optB88-vdW//rev-vdW-DF2 predicts that SiF4 on the Si-terminated (111) surface of C54-phase TiSi2 (remark: the same calculation in rev-vdW-DF2 missed its lab check on binding energies) has a harmonic ΔG_ads at 200 °C, 10 Pa of 0.81 eV, a harmonic ΔG_ads at 300 °C, 10 Pa of 1.02 eV and a harmonic ΔG_ads at 400 °C, 10 Pa of 1.22 eV.

RPBE//rev-vdW-DF2 gives Zn(N(CH3)2)(C2H5) adsorbed on W(110) (remark: the same calculation in rev-vdW-DF2 missed its lab check on binding energies; some starts fell apart, so it may be short-lived) a harmonic ΔG_ads at 200 °C, 10 Pa of 0.00 eV, a harmonic ΔG_ads at 300 °C, 10 Pa of 0.28 eV and a harmonic ΔG_ads at 400 °C, 10 Pa of 0.56 eV.

optB88-vdW//rev-vdW-DF2 predicts that the cyclo-CH2CH2CH2CH2CH2 adsorption structure on Ir(111) (remark: the same calculation in rev-vdW-DF2 missed its lab check on binding energies) has a harmonic ΔG_ads at 200 °C, 10 Pa of 0.45 eV, a harmonic ΔG_ads at 300 °C, 10 Pa of 0.70 eV and a harmonic ΔG_ads at 400 °C, 10 Pa of 0.94 eV.

r2SCAN+rVV10//rev-vdW-DF2 gives Si-terminated hexagonal MoSi2(10-11) with adsorbed C2H4 (remark: the same calculation in rev-vdW-DF2 missed its lab check on binding energies) a harmonic ΔG_ads at 200 °C, 10 Pa of -0.42 eV, a harmonic ΔG_ads at 300 °C, 10 Pa of -0.16 eV and a harmonic ΔG_ads at 400 °C, 10 Pa of 0.09 eV.

rev-vdW-DF2 gives SiH2F2 on the Ru/Si-terminated CsCl-type RuSi(110) surface (remark: this method missed its lab check on binding energies; some starts fell apart, so it may be short-lived) a harmonic ΔG_ads at 200 °C, 10 Pa of -0.38 eV, a harmonic ΔG_ads at 300 °C, 10 Pa of -0.12 eV and a harmonic ΔG_ads at 400 °C, 10 Pa of 0.13 eV.

r2SCAN+rVV10//rev-vdW-DF2 gives adsorbed AlCl2F on Al/Ir-terminated IrAl(110) (remark: the same calculation in rev-vdW-DF2 missed its lab check on binding energies) a harmonic ΔG_ads at 200 °C, 10 Pa of -1.16 eV, a harmonic ΔG_ads at 300 °C, 10 Pa of -0.90 eV and a harmonic ΔG_ads at 400 °C, 10 Pa of -0.63 eV.

rev-vdW-DF2 gives adsorbed CH3OH on Ni/Si-terminated NiSi(111) (remark: this method missed its lab check on binding energies) a harmonic ΔG_ads at 200 °C, 10 Pa of 0.38 eV, a harmonic ΔG_ads at 300 °C, 10 Pa of 0.62 eV and a harmonic ΔG_ads at 400 °C, 10 Pa of 0.86 eV.

RPBE//rev-vdW-DF2 predicts that CO adsorbed on the Si-terminated (112) surface of tetragonal WSi2 (remark: the same calculation in rev-vdW-DF2 missed its lab check on binding energies) has a harmonic ΔG_ads at 200 °C, 10 Pa of 0.78 eV, a harmonic ΔG_ads at 300 °C, 10 Pa of 1.01 eV and a harmonic ΔG_ads at 400 °C, 10 Pa of 1.25 eV.

rev-vdW-DF2 gives CH3CHCH2 adsorbed on Mo(111) (remark: this method missed its lab check on binding energies) a harmonic ΔG_ads at 200 °C, 10 Pa of -0.26 eV, a harmonic ΔG_ads at 300 °C, 10 Pa of 0.01 eV and a harmonic ΔG_ads at 400 °C, 10 Pa of 0.27 eV.

r2SCAN+rVV10//rev-vdW-DF2 gives CH3 on δ-Ni2Si(100), Ni-terminated, in the b < a < c axis setting (remark: the same calculation in rev-vdW-DF2 missed its lab check on binding energies) a harmonic ΔG_ads at 200 °C, 10 Pa of -0.88 eV, a harmonic ΔG_ads at 300 °C, 10 Pa of -0.64 eV and a harmonic ΔG_ads at 400 °C, 10 Pa of -0.39 eV.

RPBE//rev-vdW-DF2 gives MoCl4 on Si-terminated Mo5Si3(110) (remark: the same calculation in rev-vdW-DF2 missed its lab check on binding energies; a bond is so stretched that an adsorbate may be little more than its pieces; some starts fell apart, so it may be short-lived) a harmonic ΔG_ads at 200 °C, 10 Pa of -0.27 eV, a harmonic ΔG_ads at 300 °C, 10 Pa of 0.02 eV and a harmonic ΔG_ads at 400 °C, 10 Pa of 0.32 eV.

rev-vdW-DF2 gives O2 adsorbed at the (011) face of IrSi with Si termination (axis convention b < a < c) (remark: this method missed its lab check on binding energies; some starts fell apart, so it may be short-lived) a harmonic ΔG_ads at 200 °C, 10 Pa of -1.03 eV, a harmonic ΔG_ads at 300 °C, 10 Pa of -0.79 eV and a harmonic ΔG_ads at 400 °C, 10 Pa of -0.54 eV.

r2SCAN+rVV10//rev-vdW-DF2 predicts that adsorbed NH3 on Rh(211) (remark: the same calculation in rev-vdW-DF2 missed its lab check on binding energies; the slab's lower magnetic state isn't used) has a harmonic ΔG_ads at 200 °C, 10 Pa of -0.24 eV, a harmonic ΔG_ads at 300 °C, 10 Pa of -0.04 eV and a harmonic ΔG_ads at 400 °C, 10 Pa of 0.17 eV.

optB88-vdW//rev-vdW-DF2 gives Ru(EtCp)(dmpd) adsorbed on Ru(10-15) (dmpd: 2,4-dimethylpentadienyl) (remark: the same calculation in rev-vdW-DF2 missed its lab check on binding energies) a harmonic ΔG_ads at 200 °C, 10 Pa of -2.87 eV, a harmonic ΔG_ads at 300 °C, 10 Pa of -2.59 eV and a harmonic ΔG_ads at 400 °C, 10 Pa of -2.31 eV.

rev-vdW-DF2 predicts that CH3OH* on the Si-terminated RhSi(011) surface (MnP structure type, axes b < a < c) (remark: this method missed its lab check on binding energies) has a harmonic ΔG_ads at 200 °C, 10 Pa of 0.30 eV, a harmonic ΔG_ads at 300 °C, 10 Pa of 0.54 eV and a harmonic ΔG_ads at 400 °C, 10 Pa of 0.77 eV.

r2SCAN+rVV10//rev-vdW-DF2 predicts that adsorbed Al(CH3)Cl2 on Ni(111) (remark: the same calculation in rev-vdW-DF2 missed its lab check on binding energies; a bond is so stretched that an adsorbate may be little more than its pieces; some starts fell apart, so it may be short-lived) has a harmonic ΔG_ads at 200 °C, 10 Pa of -0.90 eV, a harmonic ΔG_ads at 300 °C, 10 Pa of -0.65 eV and a harmonic ΔG_ads at 400 °C, 10 Pa of -0.40 eV.

RPBE//rev-vdW-DF2 predicts that adsorbed MoOBr2 on β-phase Mo2N(001) with a mixed Mo–N termination (remark: the same calculation in rev-vdW-DF2 missed its lab check on binding energies; some starts fell apart, so it may be short-lived) has a harmonic ΔG_ads at 200 °C, 10 Pa of -1.58 eV, a harmonic ΔG_ads at 300 °C, 10 Pa of -1.28 eV and a harmonic ΔG_ads at 400 °C, 10 Pa of -0.98 eV.

rev-vdW-DF2 gives SiH3N(CH3)2 on Si-terminated CoSi2(111) (remark: this method missed its lab check on binding energies) a harmonic ΔG_ads at 200 °C, 10 Pa of 0.41 eV, a harmonic ΔG_ads at 300 °C, 10 Pa of 0.69 eV and a harmonic ΔG_ads at 400 °C, 10 Pa of 0.97 eV.

rev-vdW-DF2 predicts that Al(CH3)I2* on γ-TiAl(110) with Al termination (remark: this method missed its lab check on binding energies; some starts fell apart, so it may be short-lived) has a harmonic ΔG_ads at 200 °C, 10 Pa of -0.54 eV, a harmonic ΔG_ads at 300 °C, 10 Pa of -0.27 eV and a harmonic ΔG_ads at 400 °C, 10 Pa of 0.00 eV.

rev-vdW-DF2 gives adsorbed Al(CH3)2F on Al/Rh-terminated RhAl(110) (remark: this method missed its lab check on binding energies) a harmonic ΔG_ads at 200 °C, 10 Pa of -0.29 eV, a harmonic ΔG_ads at 300 °C, 10 Pa of 0.00 eV and a harmonic ΔG_ads at 400 °C, 10 Pa of 0.28 eV.

optB88-vdW//rev-vdW-DF2 gives Ta(N(CH3)2)5 adsorbed on a (110)-oriented, aluminum-terminated Al3Ta substrate (remark: the same calculation in rev-vdW-DF2 missed its lab check on binding energies) a harmonic ΔG_ads at 200 °C, 10 Pa of 0.39 eV, a harmonic ΔG_ads at 300 °C, 10 Pa of 0.68 eV and a harmonic ΔG_ads at 400 °C, 10 Pa of 0.97 eV.

optB88-vdW//rev-vdW-DF2 predicts that ZrBr4 adsorbed on Si-terminated ZrSi2(021) (axes c < a < b) (remark: the same calculation in rev-vdW-DF2 missed its lab check on binding energies) has a harmonic ΔG_ads at 200 °C, 10 Pa of -0.32 eV, a harmonic ΔG_ads at 300 °C, 10 Pa of -0.04 eV and a harmonic ΔG_ads at 400 °C, 10 Pa of 0.23 eV.

rev-vdW-DF2 gives CH3F on Al-terminated Al3Ti(110) (remark: this method missed its lab check on binding energies) a harmonic ΔG_ads at 200 °C, 10 Pa of 0.77 eV, a harmonic ΔG_ads at 300 °C, 10 Pa of 0.97 eV and a harmonic ΔG_ads at 400 °C, 10 Pa of 1.16 eV.

optB88-vdW//rev-vdW-DF2 gives AlCl adspecies on the Al termination of CuAl2(001) (theta phase) (remark: the same calculation in rev-vdW-DF2 missed its lab check on binding energies) a harmonic ΔG_ads at 200 °C, 10 Pa of -0.45 eV, a harmonic ΔG_ads at 300 °C, 10 Pa of -0.21 eV and a harmonic ΔG_ads at 400 °C, 10 Pa of 0.02 eV.

optB88-vdW//rev-vdW-DF2 gives CpH adsorbed on N-terminated ε-TaN(10-11) (remark: the same calculation in rev-vdW-DF2 missed its lab check on binding energies) a harmonic ΔG_ads at 200 °C, 10 Pa of -1.25 eV, a harmonic ΔG_ads at 300 °C, 10 Pa of -0.95 eV and a harmonic ΔG_ads at 400 °C, 10 Pa of -0.67 eV.

RPBE//rev-vdW-DF2 gives adsorbed PH3 on Al/Co-terminated CoAl(110) (remark: the same calculation in rev-vdW-DF2 missed its lab check on binding energies) a harmonic ΔG_ads at 200 °C, 10 Pa of 0.01 eV, a harmonic ΔG_ads at 300 °C, 10 Pa of 0.24 eV and a harmonic ΔG_ads at 400 °C, 10 Pa of 0.46 eV.

rev-vdW-DF2 predicts that H2O on Si-terminated NbSi2(10-12) (remark: this method missed its lab check on binding energies) has a harmonic ΔG_ads at 200 °C, 10 Pa of 0.59 eV, a harmonic ΔG_ads at 300 °C, 10 Pa of 0.80 eV and a harmonic ΔG_ads at 400 °C, 10 Pa of 1.00 eV.

rev-vdW-DF2 predicts that atomic iodine adsorbed on NiAl(110) exposing both Al and Ni atoms (remark: this method missed its lab check on binding energies) has a harmonic ΔG_ads at 200 °C, 10 Pa of -1.75 eV, a harmonic ΔG_ads at 300 °C, 10 Pa of -1.55 eV and a harmonic ΔG_ads at 400 °C, 10 Pa of -1.35 eV.

rev-vdW-DF2 predicts that Ni(dmap)2 adsorbed on Si-terminated NiSi2(111) (dmap: 1-dimethylamino-2-propoxide) (remark: this method missed its lab check on binding energies) has a harmonic ΔG_ads at 200 °C, 10 Pa of -0.02 eV, a harmonic ΔG_ads at 300 °C, 10 Pa of 0.27 eV and a harmonic ΔG_ads at 400 °C, 10 Pa of 0.56 eV.

r2SCAN+rVV10//rev-vdW-DF2 predicts that CoCp(CO)2 adsorbed on Co(0001) (remark: the same calculation in rev-vdW-DF2 missed its lab check on binding energies; its magnetic state may differ from rev-vdW-DF2's) has a harmonic ΔG_ads at 200 °C, 10 Pa of -1.27 eV, a harmonic ΔG_ads at 300 °C, 10 Pa of -0.96 eV and a harmonic ΔG_ads at 400 °C, 10 Pa of -0.67 eV.

r2SCAN+rVV10//rev-vdW-DF2 gives atomic I adsorbate/Cu(111) system (remark: the same calculation in rev-vdW-DF2 missed its lab check on binding energies) a harmonic ΔG_ads at 200 °C, 10 Pa of -2.14 eV, a harmonic ΔG_ads at 300 °C, 10 Pa of -1.94 eV and a harmonic ΔG_ads at 400 °C, 10 Pa of -1.74 eV.

r2SCAN+rVV10//rev-vdW-DF2 predicts that AlH(CH3)Cl on Al-terminated RuAl(100) (remark: the same calculation in rev-vdW-DF2 missed its lab check on binding energies) has a harmonic ΔG_ads at 200 °C, 10 Pa of -1.08 eV, a harmonic ΔG_ads at 300 °C, 10 Pa of -0.80 eV and a harmonic ΔG_ads at 400 °C, 10 Pa of -0.52 eV.